| formula | space group | system | functional | remark | result |
|---|---|---|---|---|---|
| Cu (111), bare | - | AlCl3 adsorbed on a full inhibitor layer of butanethiol (bound by BuSH → C4H9S* + ½ H2; 6.1 per nm²), less one molecule per cell,, simulation cell cross-section 1.48 nm² | r²SCAN+rVV10 | the adsorbed precursor has a lower state, perhaps behind a barrier | shortest Al–H distance between the molecule and an inhibitor (Al in the molecule, H in the inhibitor) 2.11 Å; precursor Al height above the top non-hydrogen atom of the undisturbed layer 1.0 Å; Q_Bader(adsorbate) 0.01 e |
| pre-addition complex of MoOCl3 with H2O en route to Mo(OH)2Cl3 in the gas phase | - | S = 1/2 | r²SCAN-D4//ωB97X-D3(BJ) | not checked against measurements | ΔH_298 with respect to the isolated reactants -85.5 kJ mol⁻¹ |
| Ta2N (ditantalum nitride) | P-31m | substitutional Al impurity at the N site (AlN), most favorable crystallographically distinct site, rich conditions limited only by the pure elements or spontaneous vacancies, no other intermetallics or compounds included | DFT (r2SCAN) | not checked against measurements | E_sol(Al), Ta-rich, μ_Al = E_bulk(Al) 4.17 eV; E_sol(Al), N-rich, μ_Al = E_bulk(Al) 7.26 eV |
| a-Y2O3 | - | reaction Y-O + HF → Y-F + H-O of one molecule with one Y-O bond, one typical site: 2.19 Å bond, attacked Y with 6 O neighbors, leaving O with 4 Y neighbors, angles to the bond 107°, 110° and 133° | PBE0-D3(BJ) on r²SCAN+rVV10 geometries | a learned potential made the glass | theoretical electronic gap of the cell at k = 0 before the gas molecule enters 5.94 eV |
| O vacancy with 2 added Cl atoms near the amorphous SiO2/amorphous InGaZnO4 interface | - | a-InGaZnO4 side of interface 1, d = 0.8 Å | hybrid DFT (HSE06) | one site in one model | total spin magnetization in charge state 0 0.00 μ_B |
| amorphous InGaZnO4 (cooled at 270 K/ps) | - | O atom (bonded to 1 In and 2 Ga at 1.90 to 2.08 Å), defect-free, quenched sample 4 | HSE06 on r²SCAN geometries | such values missed their lab check; a learned potential made the glass | ¹⁷O QCC (C_Q) 5.29 MHz |
| gas-phase reaction InMe2Ph → InMe2 + Ph | - | - | a collision-limit estimate on r²SCAN-D4//PBE0-D3(BJ) | not checked against measurements | common logarithm of an upper bound on the high-pressure-limit rate constant in s⁻¹ at 200 °C -11.6; common logarithm of an upper bound on the high-pressure-limit rate constant in s⁻¹ at 300 °C -6.2; common logarithm of an upper bound on the high-pressure-limit rate constant in s⁻¹ at 400 °C -2.4 |
| the reaction WCl5(g) + 9/2 SiH2Cl2(g) → WSi2(s) + 5/2 SiCl2(g) + 9 HCl(g) | - | - | rev-vdW-DF2 | this method missed its lab check, putting depositions too far uphill | electronic energy of reaction 6.01 eV; free energy of reaction, ΔG_r, at 200 °C and a partial pressure of 1 bar for each gas 2.03 eV; free energy of reaction, ΔG_r, at 300 °C and a partial pressure of 1 bar for each gas 1.26 eV; free energy of reaction, ΔG_r, at 400 °C and a partial pressure of 1 bar for each gas 0.49 eV |
| 3C-SiC | F-43m | In on C's site | DD-RSH-CAM | a further charge may be stable; this method missed its lab check | lowest stable charge state q -1 e |
| Ge-O bond breaking by H3PO4(aq) in GeO2 modeled as a GeCl(OH)2-OGeH3 cluster | - | explicit solvation by 3 further H2O, 1 mol dm⁻³ etchant, by an associative mechanism | PBE0-D3(BJ)/SMD//B3LYP-D4 | this method missed its lab check; rough, as its top isn't a saddle | largest free energy barrier at 25 °C measured from the reactants or any preceding minimum 30.5 kJ mol⁻¹; log10 of the per-bond transition state theory rate in s⁻¹ at 25 °C in 1 M etchant 7.5 |
| TS2 structure for aqueous-phase Al–N scission of Al(OH)2(H2O)-NHAl(OH)2(H2O) (a molecular model of AlN) by the HF2⁻ anion | - | 3 further explicit waters, etchant at 1 mol/L, a path on which the metal first binds the new group; at this point: Al-F forms | ωB97M-V/SMD//B3LYP-D4 | - | WBI of the Al–N bond to the leaving group 0.47; q_IAO(central Al) 1.57 e; intrinsic atomic orbital (IAO) charge of the departing nitrogen -1.06 e; Wiberg bond order of the Al–F bond being formed 0.10 |
| (10-10)-plane 180° domain wall of wz-ZnS | - | zigzag-oriented inversion boundary, IDB* structure | LDA on r²SCAN+rVV10 geometries | not checked against measurements | domain wall formation energy per unit area 178.7 mJ/m²; energy barrier for domain-wall motion by one step, per unit area 277.2 mJ/m² |
| gas-phase ligand exchange Cu(iPr-amd) + SiH3N(CH3)2 → Cu(N(CH3)2) + SiH3N(C(CH3)(NCH(CH3)2))(CH(CH3)2) | - | iPr-amd: N,N'-diisopropylacetamidinate | ωB97M-V//ωB97X-D3(BJ) | - | Eckart tunneling correction factor for the highest transition state at 100 °C 1; Eckart tunneling correction factor for the highest transition state at 200 °C 1; Eckart tunneling correction factor for the highest transition state at 300 °C 1; Eckart tunneling correction factor for the highest transition state at 400 °C 1 |
| gas-phase reaction NbO(NH2)3 → NbO(NH2)2 + NH2 | - | - | ωB97M-V//PBE0-D3(BJ) | not checked against measurements | bond dissociation enthalpy at 298 K 391.5 kJ mol⁻¹; reaction free energy at 298 K and 1 bar 345 kJ mol⁻¹; reaction free energy at 500 K and 1 bar 314 kJ mol⁻¹; reaction free energy at 700 K and 1 bar 284 kJ mol⁻¹ |
| hydroxylated α-cristobalite SiO2(101) with 4.9 single silanols per nm² | - | reaction O-GaMe2* + H2O + H2O → O-GaMe(OH)* + CH4 + H2O (co-reactant's ligand exchange; following O-H* + GaMe3 → O-GaMe2* + CH4; the grafted Ga is bonded to one O and one OH of the surface), periodic surface cell, 1.63 nm² | HSE06-D3(BJ)//r²SCAN+rVV10 | not checked against measurements | ΔE_coads, both molecules before reaction, negative means bound -1.56 eV; net reaction energy including product desorption, from separated reactants to separated products -1.08 eV; E(adsorbed products) − E(separated reactants), before desorption -2.12 eV; ΔE_des for release of both gas-phase products 1.04 eV |
| MoI4 + Si2H6 → MoHI3 + SiH3SiH2I (gas-phase ligand exchange) | - | - | PBE0-D3(BJ)//ωB97X-D3(BJ) (ωB97X-V for some structures) | not checked against measurements | H(TS) − H(separated reactants) at 298 K on the triplet (S = 1) surface 55.7 kJ mol⁻¹ |
| gas-phase reaction GaMe2(OSiMe3) → GaMe2 + OSiMe3 | - | - | ωB97M(2)//PBE0-D3(BJ) | not checked against measurements | bond dissociation enthalpy at 298 K 480.2 kJ mol⁻¹ |
| gaseous Al(CH3)Cl2 | - | at 10 Pa with 100 Pa N2 as the bath gas | unimolecular rate theory on ωB97M-V//PBE0-D3(BJ) | this method missed its lab check on main-group rates | log10 of the upper limit to the total single-step unimolecular decomposition rate in s⁻¹ at 100 °C -32.2; log10 of the upper limit to the total single-step unimolecular decomposition rate in s⁻¹ at 200 °C -21.7; log10 of the upper limit to the total single-step unimolecular decomposition rate in s⁻¹ at 300 °C -15.0; log10 of the upper limit to the total single-step unimolecular decomposition rate in s⁻¹ at 400 °C -10.4; T(k_tot,upper = 0.01 s⁻¹) for one-step unimolecular decomposition 755 °C |
| a shorted capacitor of wurtzite Al0.67Sc0.33N (0001) between Ti-ended TiN(111) electrodes | - | 8 cation planes thick, ordered alloy with zigzag chains of the rarer cation, rock-salt TiN strained to fit the film, abrupt single-domain model, with 2/3 N added for each outermost cation at its top interface, polarized away from the top interface, planes counted from the interface that the polarization points away from | r²SCAN+rVV10 | not checked against measurements; the electrode is strained by up to 5.6%; an electrode reconstructed | local cation–anion polar displacement normal to the interface at cation plane 7 0.50 Å; local cation–anion polar displacement normal to the interface at cation plane 8 0.53 Å |
| amorphous MoO3 with 4.1 OH per nm² (a model of molybdenum's native oxide) | - | tetrakis(tert-butoxo)hafnium adsorbed, 1.46 nm² cell | transition-state theory on rev-vdW-DF2//r²SCAN+rVV10 | not checked against measurements; one patch of a glass that a learned potential made | log10 of the rate constant for non-dissociative desorption in s⁻¹ at 150 °C 11.1 |
| Si dangling bond (backed by two Si and one O) with P in place of the Si near the interface of HfO2/SiO2 on Si(001) | - | 0.6 Å beneath the top (001) surface of Si in contact with SiO2, interface 1 | hybrid DFT (HSE06) | one site in one model; shallow levels aren't counted | charge state of lowest formation energy over the whole Si band gap 0.00 e |
| isolated neutral Ag–Au atom pair | - | sign convention: + for a positive Au end, state: lowest found | scalar-relativistic r²SCAN | - | μ(R = 0.9 Å) 1.49 D; μ(R = 1 Å) 0.50 D; μ(R = 1.1 Å) 0.07 D; μ(R = 1.2 Å) 0.16 D; μ(R = 1.3 Å) 1.61 D; μ(R = 1.4 Å) 1.13 D |
| zincblende gallium arsenide | F-43m | substitutional H impurity at the As site (HAs), q = +2, H displaced from the lattice site after relaxation | DFT (r2SCAN) | rough, as an atom is too loosely held to be harmonic | on-site force constant of H along the softest direction 0.9 eV/Å²; middle eigenvalue of the on-site force-constant matrix of H 0.9 eV/Å²; on-site spring constant k_max of hydrogen in the direction of greatest stiffness 10.0 eV/Å² |
| gas-phase reaction Sc(Me-amd)3 → Sc(CH3NC(CH3)NCH2)(Me-amd)2 + H | - | Me-amd: N,N'-dimethylacetamidinate | r²SCAN-D4//PBE0-D3(BJ) | not checked against measurements | ΔH_298K of reaction 334.4 kJ mol⁻¹ |